| formula | symmetry | functional | result |
|---|---|---|---|
| kononovite (NaMg(SO4)F) | - | r²SCAN | ω_max(Γ) without LO-TO splitting 1167 1/cm; strongest Raman mode frequency 1003 1/cm; Raman scattering efficiency of the strongest peak above 50 cm⁻¹ 51.2 10⁻⁹ per cm and steradian; total Raman efficiency S_tot for shifts above 50 cm⁻¹ without LO lines 95.3 10⁻⁹ per cm and steradian; contribution of the strongest Raman mode to the total peak area above 50 cm⁻¹ (without longitudinal optical modes) 54 % |
| LiSc3C4 | Immm | r²SCAN | ω_max(Γ) without LO-TO splitting 1237 1/cm; lowest optic-mode frequency ω_opt,min 213 1/cm; phonon ω_rms 495 1/cm |